cubic Cu in Fm-3m, pair of substitutional tungsten atoms on the Cu sublattice, supercell of 108 sites, pair distance 3.64 Å, ideal sites 3.57 Å apart, 4 shared host neighbours by r2SCAN -> magnetic moment of W 0.00 μB
Cu-site W in amorphous Cu50Zr50, site-averaged by r2SCAN (remark: a learned potential made the glass) -> magnetic moment of W 0 μB, distance from W to its nearest atom 2.58 Å